Calculated properties

Hf5Cr (P4/mmm) by AM05 -> computed bandgap energy 0.0 eV
BaAg2Se2 (I41/amd) by MVS -> computed bandgap energy 2.6 eV
MgPdO3 (P6322) by r²SCAN+D3(BJ) -> computed bandgap energy 1.8 eV
Y2AlGaN4 (C2/m) by hybrid DFT (HSE06) -> computed bandgap energy 2.1 eV
RuCuAl (P-3m1) by hybrid DFT (HSE06) -> computed bandgap energy 0.0 eV
Ga5As2Sb3 (Imm2), on the lattice of Al5As2Sb3 by hybrid DFT (HSE06) -> computed bandgap energy 0.5 eV
ordered CaTe0.2Se0.8 (Immm) by hybrid DFT (HSE06) -> computed bandgap energy 2.6 eV
Sr3Mg2CoO6 (C2) by GW (G0W0@r²SCAN) -> computed bandgap energy 2.4 eV
PdInSb (Fmmm), on the lattice of AgInSb by hybrid DFT (HSE06) -> computed bandgap energy 0.0 eV
ordered Si1.5Ge0.5C (I-4m2), (100) plane strained biaxially by -3% by GFN1-xTB (tight binding) -> computed bandgap energy 0.0 eV
Ca3MgN (Pm-3m) by hybrid DFT (HSE06) -> computed bandgap energy 0.0 eV
Sr3PbSe4 (P4/mmm), (001) plane strained biaxially by -1% by TASK -> computed bandgap energy 2.2 eV